DFT results

Compound, Symmetry, Theory, Formation energy [eV/atom]
Zn3HgTe3S, Cm, r2SCAN meta-GGA, -0.5